First-principles data

| Crystal | Symmetry | Method | avg. distance from Au to its 3 NNs [Å] | avg. distance from Ag to its 3 NNs [Å] |
|---|---|---|---|---|
| Bi4Au3AgSr4 | Cm | DFT-r2SCAN | 2.818 | 2.808 |